Calculated properties

We ran RPBE at r2SCAN's lattice on Sc on Hf's site next to interstitial H in HfZrO4 in Pc (polar orthorhombic phase, Hf and Zr in alternate (001) planes, charge -2, C1 symmetry, local vibrational mode: the 3rd highest of 3) and found that its harmonic wavenumber is 1048 cm-1. When the band of the O-H stretch of hydrogen-bonded OH bonded to Si (one mode per cell) at the reacting site after the step O-H* + InMe3 → O-InMe2* + CH4 on OH-terminated α-cristobalite SiO2(101) with 4.9 single Si-OH groups per nm² (computational cell 1.6 nm² in area) is calculated with DFT (PBEsol) (remark: such values missed their lab check in r2SCAN+rVV10; the product may have lower forms), the harmonic wavenumber is 3193 cm-1.